Calculated properties

r²SCAN run on Ag2Au8NbTa [P4/mmm] finished: lattice parameter a = 2.916 Å, c = 24.64 Å, density = 16.36 g cm⁻³, mean nearest-neighbour (NN) spacing = 2.884 Å, shortest bond length from Ta to its first coordination sphere = 2.863 Å, longest Ta–neighbour distance in the first coordination sphere = 2.916 Å
r²SCAN run on Re3TaTi [Fmm2], at a pressure of 5 GPa finished: lattice parameter a = 3.107 Å, cell parameter along the b axis = 4.493 Å, c = 21.78 Å, density = 17.20 g cm⁻³, mean nearest-neighbour (NN) spacing = 2.658 Å, shortest bond length from Ta to its first coordination sphere = 2.713 Å
GGA-PBEsol run on BaO6 [C2/c] finished: lattice parameter a = 7.750 Å, cell parameter along the b axis = 6.430 Å, density = 3.761 g cm⁻³, mean nearest-neighbour (NN) spacing = 1.514 Å, interaxial angle β in the conventional cell = 100.7 °
r²SCAN run on Zn5Ag [Cmmm], (001) plane strained biaxially by +1.2% finished: lattice parameter a = 3.916 Å, cell parameter along the b axis = 11.97 Å, c = 3.794 Å, density = 8.120 g cm⁻³, mean nearest-neighbour (NN) spacing = 2.699 Å, shortest bond length from Zn to its first coordination sphere = 2.686 Å
r²SCAN run on Al5LiIr6 [Cmmm] finished: lattice parameter a = 4.203 Å, cell parameter along the b axis = 12.61 Å, c = 5.968 Å, density = 13.61 g cm⁻³, mean nearest-neighbour (NN) spacing = 2.559 Å, shortest bond length from Li to its first coordination sphere = 2.583 Å
r²SCAN run on IrMn2 [C2/m] finished: lattice parameter a = 9.260 Å, cell parameter along the b axis = 2.613 Å, c = 6.055 Å, density = 14.16 g cm⁻³, mean nearest-neighbour (NN) spacing = 2.424 Å, interaxial angle β in the conventional cell = 104.7 °
HSE06+D3 run on SiH4 [I-43m] (remark: doubtful: two programs disagree under rVV10) finished: lattice parameter a = 5.199 Å
r²SCAN run on Mg2PN3 [Cmce] finished: lattice parameter a = 5.064 Å, cell parameter along the b axis = 9.545 Å, c = 10.00 Å, density = 3.342 g cm⁻³, mean nearest-neighbour (NN) spacing = 1.773 Å
HSE06+D3 run on RuPbO3 [P21/m], at a pressure of 4 GPa finished: lattice parameter a = 6.420 Å, cell parameter along the b axis = 3.132 Å, c = 6.495 Å, density = 9.415 g cm⁻³, mean nearest-neighbour (NN) spacing = 2.023 Å, shortest bond length from Pb to its first coordination sphere = 2.311 Å
GGA-PBEsol run on FeTa [Pm-3m], ↑↑ spin arrangement finished: lattice parameter a = 3.027 Å, density = 14.18 g cm⁻³, mean nearest-neighbour (NN) spacing = 2.621 Å
r²SCAN run on LaOsAl4 [Pmma] finished: lattice parameter a = 7.812 Å, cell parameter along the b axis = 4.196 Å, c = 7.099 Å, density = 6.237 g cm⁻³, mean nearest-neighbour (NN) spacing = 2.625 Å, shortest bond length from Os to its first coordination sphere = 2.391 Å
PBE+U run on NiMnKF6 [Imma] finished: lattice parameter a = 7.172 Å, cell parameter along the b axis = 7.712 Å, c = 10.08 Å
GGA-PBEsol run on Y3Fe2B2N3 [I4/mmm], spins ferromagnetic finished: lattice parameter a = 3.412 Å, c = 20.28 Å, density = 6.217 g cm⁻³, mean nearest-neighbour (NN) spacing = 1.976 Å
GGA-PBEsol run on KNbO3 [Amm2] finished: lattice parameter a = 3.961 Å, cell parameter along the b axis = 5.680 Å, c = 5.698 Å, density = 4.663 g cm⁻³, mean nearest-neighbour (NN) spacing = 2.075 Å [experiment: a = 4.007 Å (perovskite, on the paper's own axes), density 4.62 g/cm³ (distorted perovskite)]
r²SCAN run on ScRh4Ga3 [Pmmm] finished: lattice parameter a = 3.175 Å, cell parameter along the b axis = 4.237 Å, c = 8.454 Å, density = 9.722 g cm⁻³, mean nearest-neighbour (NN) spacing = 2.617 Å
r²SCAN run on In3Ga2Sb5 [I-4m2] finished: lattice parameter a = 4.517 Å, c = 32.00 Å, density = 5.558 g cm⁻³, mean nearest-neighbour (NN) spacing = 2.744 Å